Simulation summary

According to dielectric-dependent range-separated hybrid r²SCAN, In_Mo defect in a free-standing 2H-MoS2 monolayer has a stable charge state at midgap Fermi level of 0.00 e, an upper end of the range of stable charges of 1 e and a lowest accessible stable charge state q of -2 e.
At the r²SCAN+rVV10 level, substitutional Fe on the W site next to Se vacancy in freestanding 2H-WSe2 monolayer shows a stable charge state at midgap Fermi level of 0.00 e.